Calculated properties

Crystal; Symmetry; Functional; Calculated VBM–CBM gap [eV]
orthorhombic Ag1 Ca2 In5; Cmcm; r2SCAN; 0.00